Calculated properties

| compound | space group | method | calculated band gap [eV] |
|---|---|---|---|
| KOH | P21/c | PBE0 | 6.24 |